First-principles data

* GdYFe2O6 (Pmc2_1): r2SCAN meta-GGA volume 11.3 Å³ per atom